Calculated properties

- amorphous In2O3, O atom (bonded to 4 In; 3.96 Å from the defect) at interstitial H (charge +1; as a hydroxyl; nearest metals In at 2.6 Å, In at 2.6 Å, In at 2.7 Å, In at 3.1 Å and In at 3.3 Å): HSE06 on r2SCAN geometries (remark: such values missed their lab check; a learned potential made the glass) ¹⁷O NMR quadrupolar coupling parameter C_Q 2.73 MHz
- amorphous In-Zn oxide (In:Zn = 1:2), O atom (bonded to 3 In and 1 Zn; 3.84 Å from the defect) at interstitial H (charge +1; as a hydroxyl; nearest metals Zn at 2.5 Å, Zn at 2.6 Å, In at 2.6 Å, In at 2.6 Å and Zn at 2.8 Å): r²SCAN (remark: such values missed their lab check; a learned potential made the glass) ¹⁷O NMR quadrupolar coupling parameter C_Q 2.67 MHz, asymmetry parameter η of the electric field gradient tensor 0.87
- amorphous In-Ga-Zn oxide (In:Ga:Zn = 1:3:2), O atom (bonded to 2 Ga and 1 Zn; 2.79 Å from the defect) at an O vacancy holding two H (charge +2; as one H on metal and a hydroxyl; the missing O was bonded to 2 Ga and 1 Zn; nearest metals Ga at 1.9 Å, Ga at 2.0 Å, Zn at 2.9 Å, Ga at 3.3 Å and Ga at 3.3 Å): HSE06 on r2SCAN geometries (remark: such values missed their lab check; a learned potential made the glass) ¹⁷O NMR quadrupolar coupling parameter C_Q 5.37 MHz
- amorphous In-Zn oxide (In:Zn = 1:1), O atom (bonded to 4 In; 3.18 Å from the defect) at interstitial H (charge +1; as a hydroxyl; nearest metals In at 2.6 Å, Zn at 2.6 Å, In at 2.7 Å, In at 2.9 Å and In at 3.0 Å): r²SCAN (remark: such values missed their lab check; a learned potential made the glass; includes a lasting rearrangement of the glass) ¹⁷O NMR quadrupolar coupling parameter C_Q 0.84 MHz, asymmetry parameter η of the electric field gradient tensor 0.72
- amorphous phase of In-Ga-Zn-O with 1:1:2 cation stoichiometry, O atom (bonded to 1 In and 3 Zn; 3.50 Å from the defect) at an O vacancy holding one H (charge -1; as H on metal; the missing O was bonded to 1 In, 1 Ga and 2 Zn; nearest metals Zn at 2.0 Å, Ga at 2.0 Å, In at 2.1 Å, Zn at 2.3 Å and Zn at 3.4 Å): r²SCAN (remark: such values missed their lab check; a learned potential made the glass; it may ionize in a larger cell; metals trap two of the electrons, and in HSE06 such forms are almost never as stable as charge +1) ¹⁷O NMR quadrupolar coupling parameter C_Q 1.45 MHz, asymmetry parameter η of the electric field gradient tensor 0.87
- amorphous InGaZnO4, O atom (bonded to 2 In, 1 Ga and 1 Zn; 3.25 Å from the defect) at interstitial H (charge +1; as a hydroxyl; nearest metals Zn at 2.2 Å, Zn at 2.4 Å, Zn at 2.7 Å, In at 2.7 Å and In at 2.9 Å): LAK on r2SCAN geometries (remark: such values missed their lab check; a learned potential made the glass) ¹⁷O NMR quadrupolar coupling parameter C_Q -2.53 MHz
- amorphous GaZnO_x (Ga/Zn = 1/2), O atom (bonded to 1 Ga and 3 Zn; 3.98 Å from the defect) at interstitial H (charge -1; as a hydroxyl; nearest metals Zn at 2.4 Å, Ga at 2.4 Å, Zn at 2.4 Å, Zn at 2.7 Å and Zn at 2.7 Å): HSE06 on r2SCAN geometries (remark: such values missed their lab check; a learned potential made the glass; metals trap two of the electrons, and in HSE06 such forms are almost never as stable as charge +1) ¹⁷O NMR quadrupolar coupling parameter C_Q -2.77 MHz
- amorphous In-Ga-Zn oxide (In:Ga:Zn = 2:1:2), O atom (bonded to 1 In, 2 Ga and 1 Zn; to 2 Ga and 1 Zn without the defect; 2.87 Å from the defect) at an O vacancy holding one H (charge -1; as H on metal; the missing O was bonded to 3 In and 1 Ga; nearest metals Ga at 1.6 Å, In at 2.2 Å, In at 2.4 Å, In at 2.5 Å and Ga at 3.4 Å): r²SCAN (remark: such values missed their lab check; a learned potential made the glass; it may ionize in a larger cell; metals trap two of the electrons, and in HSE06 such forms are almost never as stable as charge +1; includes a lasting rearrangement of the glass) ¹⁷O NMR quadrupolar coupling parameter C_Q 3.69 MHz, asymmetry parameter η of the electric field gradient tensor 0.64